Simulation summary

| compound | space group | method | remark | phonon-limited electrical resistivity along a at 673 K [μΩ-cm] | ρ_ph along the b axis at 673 K [μΩ-cm] | c-axis phonon-limited resistivity at 673 K [μΩ-cm] | orientationally averaged phonon-limited resistivity at 673 K [μΩ-cm] |
|---|---|---|---|---|---|---|---|
| orthorhombic Ag2Ca | Imma | r2SCAN + Boltzmann transport | this method missed its lab check | 13.3 | 24.5 | 18.9 | 17.8 |